1. Ba₂CuFeO₃S (P4/nmm, #129): LDA net spin moment 0.6 μB per atom
2. RhNiAl (P3m1, #156): MS-B86bl (remark: doubtful) average volume per atom 13 Å^3/atom
3. Fe₆GaGe (P6̄m2, #187), (0001) biaxial strain, ε_∥ = -3%, ε_⊥ = 0: PBEsol+DMFT largest long-lived d-shell local moment in the paramagnetic state 1.425 μB, maximum short-time (τ = 0) d-shell moment 2.158 μB, ratio of the quasiparticle effective mass to the band mass 3.594
4. Kr (Im-3m): HSE06+D3 theoretical smallest direct gap 8.634 eV [measured: Kr (solid, Fm-3m): band gap = 11.61 eV]
5. ZrNi₄Sb (F4̄3m, #216), biaxially strained by +1.2% in the (001) plane: PET-OMat-S (machine-learned potential) average volume per atom 14 Å^3/atom
6. Nb₃Cr₅C₄ (P4mm, #99), ferromagnetic (110) sheets with alternating magnetization: r2SCAN net spin moment 0.0 μB per atom
7. Ca₂MnWO₆ (P2₁/c, #14): AK13 net spin moment 0.5 μB per atom
8. Ir₄Mg₃Si (I4/mmm, #139): PBEsol N(E) within ~0.2 eV of E_F 0.350 states/eV per atom, modulus of rigidity (Hill average) 102.5 GPa, Young's modulus (Voigt–Reuss–Hill average) 260.2 GPa, c11 343.6 GPa, c12 115.8 GPa, c13 125.8 GPa
9. CSe₂ (carbon diselenide) (Pnma, #62): rVV10 reciprocal of the direction-averaged inverse hole effective mass 1.030 m_0
10. Ce₂O₂S (P3̄m1, #164), biaxially strained by +3% in the (0001) plane: optB86b-vdW+U largest single-site spin moment (m_max) 0.979 μB
11. CrRh₃ (Pm3̄m, #221), uniaxially strained by +1.2% along [111]: MN15-L (remark: doubtful) N(E) within ~0.2 eV of E_F 1.056 states/eV per atom, average Fermi velocity 4.633 10⁵ m/s, spin polarisation of the electronic states near the Fermi level 23.58 %, largest single-site spin moment (m_max) 3.511 μB
12. Hf2TiSe6 (C2/m), +0.5% uniaxial strain along [010]: rev-vdW-DF2 N(E) within ~0.2 eV of E_F 0.154 states/eV per atom, strain energy E_s 0.138 meV atom⁻¹, tension-positive uniaxial stress 0.501 GPa